Simulation summary

Q: What does r2SCAN+rVV10 give for a free-standing (001) slab of polar orthorhombic (Pca21) Hf0.5Zr0.5O2 with 6 cation layers (polar axis c, Hf and Zr in alternate planes, 1×2 cell, with 2 × (OH⁻ added on the positive face and H⁺ added on the negative face), doped with 1 La for Hf and 1 F for O per 53 Å² cell, dopants in the middle layers) (remark: not checked against measurements; includes a lasting rearrangement of the host)?
A: The shortest distance from La to F is 2.56 Å and the mean change in the bond vectors far from the dopants is 0.11 Å.